DFT results

DFT-PBEsol predicts that InGaZnO4 (space group R3m) has an electron effective mass m* of 0.19 mₑ. When InGaZnO4 (amorphous) is measured, the electron mass is 0.34 m_e.
DFT-r2SCAN predicts that MgCd3Hf4N8 (space group C2, monoclinic) has an atomic volume of 15.1 Å³ per atom.